DFT results

HISS run on interstitial H in amorphous In-Zn oxide (In:Zn = 1:3) (remark: a learned potential made the glass; not checked against measurements) finished: σ over sites of the lowest single-hop barrier, proton hopping to another O, charge +1 = 0.26 eV
r²SCAN run on V_O defect in amorphous InGaZnO₄ with a low density of 5.24 g/cm³ (remark: a learned potential made the glass; not checked against measurements) finished: σ_sites of the minimum single-hop vacancy hopping barrier, q = +2 = 0.30 eV
HISS run on interstitial H in amorphous In-Ga-Zn-O with an In:Ga:Zn atomic ratio of 1:2:1 (remark: a learned potential made the glass; not checked against measurements) finished: σ over sites of the lowest single-hop barrier, proton hopping to another O, charge +1 = 0.35 eV
r²SCAN run on interstitial H in amorphous In-Ga-Zn-O with an In:Ga:Zn atomic ratio of 2:1:3 (remark: a learned potential made the glass; not checked against measurements; in r2SCAN it would probably ionise first at some sites) finished: lowest single-hop barrier, standard deviation over sites (q = -1, H moves among the metals) = 0.27 eV
HISS run on substitutional H on an O site in amorphous indium gallium oxide (In/Ga = 1/1) (remark: a learned potential made the glass; not checked against measurements; in r2SCAN it would probably ionise first at some sites) finished: standard deviation among sites of the lowest single-hop barrier for hydrogen hopping from a metal to a hydroxyl, charge state +1 = 0.36 eV, lowest single-hop barrier, standard deviation over sites (q = +1, H moves among the metals) = 0.81 eV
HSE06 (relaxed in HSE06) run on V_O in amorphous In-Ga-Zn-O (In:Ga:Zn = 5:1:3 at. ratio) (remark: a learned potential made the glass; not checked against measurements) finished: σ_sites of the minimum single-hop vacancy hopping barrier, q = +2 = 0.35 eV
HSE run on V_OH defect (one H inside an O vacancy) in a-In-Ga-Zn-O with In:Ga:Zn = 2:1:1 (remark: a learned potential made the glass; not checked against measurements) finished: standard deviation among sites of the lowest single-hop barrier for hydrogen hopping from a metal to a hydroxyl, charge state +1 = 0.29 eV, lowest single-hop barrier, standard deviation over sites (q = +1, H moves among the metals) = 0.56 eV
DD-PBE0 run on interstitial H in amorphous In-Ga-Zn-O with an In:Ga:Zn atomic ratio of 4:1:1 (remark: a learned potential made the glass; not checked against measurements; only 5 of 28 sites gave a value; in r2SCAN it would probably ionise first at most sites; a larger cell would probably lower r2SCAN's barrier at most sites) finished: standard deviation among sites of the lowest single-hop barrier for hydrogen hopping from a metal to a hydroxyl, charge state -1 = 0.51 eV
HSE run on interstitial hydrogen in amorphous indium zinc oxide (In:Zn = 2:1) (remark: a learned potential made the glass; not checked against measurements; in r2SCAN it would probably ionise first at some sites; a larger cell would probably lower r2SCAN's barrier at some sites) finished: lowest single-hop barrier, standard deviation over sites (q = -1, H moves among the metals) = 0.43 eV
HISS run on O vacancy binding two H atoms in amorphous In-Ga-O (In:Ga = 2:1) (remark: a learned potential made the glass; not checked against measurements; in r2SCAN it would probably ionise first at most sites) finished: lowest single-hop barrier, standard deviation over sites (q = 0, H moves among the metals) = 0.62 eV
r²SCAN run on hydrogen interstitial (H_i) in amorphous Ga₂O₃ (remark: a learned potential made the glass; not checked against measurements; in r2SCAN it would probably ionise first at some sites) finished: lowest single-hop barrier, standard deviation over sites (q = -1, H moves among the metals) = 0.46 eV
DD-PBE0 run on an O vacancy in amorphous In-Ga-Zn oxide (In:Ga:Zn = 1:4:1) (remark: a learned potential made the glass; not checked against measurements; in r2SCAN it would probably ionise first at most sites; a larger cell would probably lower r2SCAN's barrier at most sites) finished: σ_sites of the minimum single-hop vacancy hopping barrier, q = 0 = 0.65 eV